DFT results

| Formula | Symmetry | System | Functional | Remark | Surface formation energy [J/m2] |
|---|---|---|---|---|---|
| Zr3Re2Si3C | P63/mcm | (10-10) surface | r2SCAN | - | 1.69 |
| Ta3Ga2C2 | P-3m1 | (0001) surface | r2SCAN | - | 1.51 |
| IrSiTe | P2_1/c, no. 14 | (31-1) face | r2SCAN | - | 1.11 |
| Be6PbGe5P12 | P1, no. 1 | (010) face | r2SCAN | - | 1.00 |
| CdBe4Te5 | I-4m2, no. 119 | (116) face | r2SCAN+rVV10 | perhaps lowered by a distortion | 0.58 |
| Ta3NbN4 | P-62m, no. 189 | (21-30) face | r2SCAN | - | 3.02 |
| WAl3 | I4/mmm, no. 139 | (112) face | r2SCAN | - | 0.96 |
| Zn3AsTe2 | P63mc | (0001) surface | r2SCAN+rVV10 | - | 0.38 |
| Cd14TiTe16 | P-42m, no. 111 | (001) face | r2SCAN+rVV10 | - | 0.39 |
| CaGe | Cmcm, no. 63 | (010) face | r2SCAN | - | 0.53 |
| CuZn2GaTe4 | I-4, no. 82 | (110) face | r2SCAN | may be polar | 0.40 |
| Ag3Sn5P6 | I-42m, no. 121 | (211) face | r2SCAN | may be polar | 0.63 |
| Na2W3S4 | R-3 | (21-31) surface | r2SCAN | perhaps lowered by a distortion | 0.63 |
| Rb4Nb9O16 | Fmm2, no. 42 | (100) face | r2SCAN | - | 0.17 |
| Mo2N3 | Cm, no. 8 | (111) face | r2SCAN | - | 1.99 |
| Cs4Rb8Cu12SbO4(AsO4)7 | R3m, no. 160 | (11-20) face | r2SCAN | - | 0.82 |
| Ti4CuO2 | P6_3/mmc, no. 194 | (20-21) face | r2SCAN | perhaps lowered by a distortion | 1.81 |
| Mg2ZnS3 | Cc, no. 9 | (33-1) face | r2SCAN | - | 0.63 |
| Zr2Ta4InC4Sb | P3m1, no. 156 | (0001) face | r2SCAN | - | 0.17 |
| AcRu2Ge2 | I4/mmm, no. 139 | (001) face | PBEsol | - | 1.23 |
| Ra2Ba2CuAsS3 | P6_3/mmc, no. 194 | (11-20) face | r2SCAN | - | 0.67 |
| ZnTa2N4 | Fd-3m, no. 227 | (100) face | r2SCAN | - | 1.47 |
| CsCdZn3Ga3Al2Te3Se9 | P1, no. 1 | (1-43) face | r2SCAN+rVV10 | - | 0.58 |
| Hf2MnIr | Amm2, no. 38 | (013) face | r2SCAN | - | 1.93 |